Simulation summary

Formula	Space group	Case	Functional	Shortest interatomic distance from Sc in the bulk crystal (charge state -1) [Å]	q_Löwdin(Sc), bulk, defect charge -1 [e]
carborundum	P63mc	Sc_Si at the Si core of the basal-plane 30° Shockley partial dislocation, 4H polytype, Burgers vector 1/3⟨1-100⟩, line along ⟨11-20⟩, glide plane (0001), core structure: glide set, with its core atoms paired along the line, one defect per 12.3 Å of line	DFT-r2SCAN	2.11	1.06